DFT-PBE predicts that a 2D sheet of Hf$_{3}$S$_{3}$Se$_{2}$Te (remark: doubtful: the cell and its end members may not have kept one structure) has an alloy formation energy referenced to the corresponding Hf$_{3}$Se$_{5}$Te and Hf$_{3}$S$_{5}$Te sheets of -0.286 meV/atom.